Simulation summary

MS-PBEl predicts that MoRu2Si [P4/mmm] has a volume of 13.4 Å³/atom. GGA-PBEsol gives HfIn [#11] (in the NbIn lattice) an electron-phonon coupling constant λ of 0.581 and an electrons' mean free path at 300 K of 3.539 nm. r²SCAN+D3(BJ) predicts that Bi2S3 [R-3m] (remark: without LO-TO splitting) has a highest zone-center phonon frequency of 270 cm-1. HSE06+BSE predicts that K2NiF4-type Rb2MgF4 [#139] (+1% uniaxial deformation along [100]) has a binding energy of the lowest direct exciton of 1.552 eV, an energy of the lowest bright exciton of 7.034 eV and a refractive index at 589 nm with excitons of 1.502. r²SCAN predicts that AuLi2PSe4 [#121] has a formation energy of -0.58 eV/atom. AM05 predicts that Ti4CuAg [#123] (remark: doubtful: it includes the strain energy of another functional's geometry) has a formation energy of -0.09 eV/atom. r²SCAN predicts that Lu3ScTi2Co6 [#8] (remark: doubtful) has a volume of 15.7 Å³/atom. r²SCAN+rVV10 gives W2S3Te [#156] (+1% uniaxial deformation along [11-20]) an energy relative to the unstrained cell of 1.281 meV/atom and a uniaxial stress, positive in tension of 2.060 GPa.